Formula, System, Method, Remark, Result
clean (111) facet of Cu, "reaction TiI4 → TiI3* + I* at a full inhibitor layer of butanethiol (bound by BuSH → C4H9S* + ½ H2; 6.1 per nm²), less one molecule per cell,, in-plane cell area 1.48 nm², pressure of the gas 10 Pa", transition-state theory on optB88-vdW//r2SCAN+rVV10, "not checked against measurements; an inhibitor lifts off the surface, over an unknown barrier; from a constrained structure, not a true saddle; includes a rearrangement of the surface; other bonds change too; the inhibitors move aside, over an unknown barrier; the product can fall back, so it assumes a further step that takes 1 s; the top may be a constrained point on the way into the layer; with estimated vibrations", "log10(r_net / s⁻¹) per site at 250 °C, competing reactions neglected -11.8; log10(r_net / s⁻¹) per site at 400 °C, competing reactions neglected -11.5; log10(r_net / s⁻¹) per site at 550 °C, competing reactions neglected -11.7"
monoclinic HfO₂(-111) hydroxylated to 2.3 OH/nm² at terminal sites and 2.3 OH/nm² at bridging sites, "bis(ethylcyclopentadienyl)ruthenium adsorbed on a full inhibitor layer of (dimethylamino)trimethylsilane (bound by SiMe3(NMe2) + H* → SiC3H9* + C2H7N; 3.1 per nm²), in-plane cell area 1.31 nm², pressure of the gas 10 Pa", transition-state theory on r2SCAN+rVV10, not checked against measurements; crowded by its periodic images; with estimated vibrations, "log10 θ_mol,eq (fractional, non-reactive) at 250 °C -8.9"
clean (0001) facet of Ru, "bis(ethylcyclopentadienyl)ruthenium adsorbed on a full inhibitor layer of phenol (bound by phenol → C6H5O* + ½ H2; 2.5 per nm²), in-plane cell area 1.57 nm²", rev-vdW-DF2//r2SCAN+rVV10, not checked against measurements, "adsorption energy for molecular (undissociated) adsorption, negative if favorable -0.83 eV"
bare TiN(100), "reaction Ru(tmm)(CO)3 → Ru(tmm)(CO)2* + CO* (Ru(tmm)(CO)3 = tricarbonyl(trimethylenemethane)ruthenium) at a full inhibitor layer of isopropanol (bound by iPrOH → C3H7O* + ½ H2; 5.0 per nm²), less one molecule per cell,, 1.78 nm² cell, gas at 10 Pa", transition-state theory on optB88-vdW//r2SCAN+rVV10, "not checked against measurements; from a constrained structure, not a true saddle; its electronic state is in doubt; the top may be a constrained point on the way into the layer; with estimated vibrations", "Arrhenius activation energy of the reaction from the adsorbed state at 250 °C 1.35 eV; lg(k/s⁻¹) for the reaction starting from the adsorbed state, 250 °C -1.7; log10 of the site-normalized forward reaction rate in s⁻¹ at 250 °C, treating the reaction as irreversible -9.1"
amorphous SiO₂ surface with an OH density of 4.1 nm⁻², "reaction O-H* + MoO2Cl2 → O-MoO2Cl* + HCl at a full inhibitor layer of phenylphosphonic acid (bound by PhPO3H2 + OH* → PC6H6O3* + H2O; 3.4 per nm²), in-plane cell area 1.45 nm²", rev-vdW-DF2//r2SCAN+rVV10, "not checked against measurements; a higher saddle may lie on the way; a surface atom is drawn up, over an unknown barrier; an unconfirmed saddle; one patch of a glass that a learned potential made; the slab has a lower form", TS energy relative to separated reactants 1.47 eV; barrier height measured from the adsorbed state 2.38 eV
clean (110) facet of W, "reaction [C3H4F3S]* + Hf(NMe2)4 → NMe2* + [C3H4F3S]Hf(NMe2)3 (Hf(NMe2)4 = tetrakis(dimethylamido)hafnium) at a full inhibitor layer of CF3C2H4SH (bound by CF3C2H4SH → C3H4SF3* + ½ H2; 6.1 per nm²), less one molecule per cell,, in-plane cell area 1.48 nm², pressure of the gas 10 Pa", transition-state theory on rev-vdW-DF2//r2SCAN+rVV10, "not checked against measurements; an inhibitor lifts off the surface, over an unknown barrier; from a constrained structure, not a true saddle; the reference layer relaxed to a lower form; with estimated vibrations", "lg(k/s⁻¹) for the reaction starting from the adsorbed state, 250 °C -60.7"
"O-precovered Mo(110) (θ = 0.5 ML, threefold hollows, 2×1 structure)", "reaction Ru(tmm)(CO)3 → Ru(CO)3* + tmm* (Ru(tmm)(CO)3 = tricarbonyl(trimethylenemethane)ruthenium), in-plane cell area 1.12 nm²", r2SCAN+rVV10, "this method missed its lab check on barriers; a lower, reacted state exists; crowded by its periodic images", barrier height measured from the adsorbed state 0.45 eV
amorphous Al₂O₃ surface of 7.2 OH/nm² carrying the O-MoOF₃* product of the MoOF₄ step O-H* + MoOF₄ → O-MoOF₃* + HF, "H2 adsorbed, in-plane cell area 1.11 nm², pressure of the gas 10 Pa", transition-state theory on r2SCAN+rVV10, not checked against measurements; one patch of a glass that a learned potential made; the slab has a lower form, "log10 θ_mol,eq (fractional, non-reactive) at 250 °C -7.9"